First-principles data

compound  functional  remark  electronic reaction energy [eV]  reaction free energy with each gas at 1 bar (200 °C) [eV]  reaction free energy with each gas at 1 bar (300 °C) [eV]  reaction free energy with each gas at 1 bar (400 °C) [eV]
the reaction Ti(CH3CH(CH3)O)4(g) → Ti(s) + 4 C2H2(g) + 4 CO(g) + 10 H2(g)  r2SCAN+rVV10//rev-vdW-DF2  this method missed its lab check, putting depositions too far uphill  26.84  12.75  10.38  8.00
reaction of gaseous HfCl4 with 3 SiH4(g) to give solid HfSi, 2 SiCl2(g) and 6 H2(g)  rev-vdW-DF2  this method missed its lab check, putting depositions too far uphill  3.33  0.83  0.36  -0.12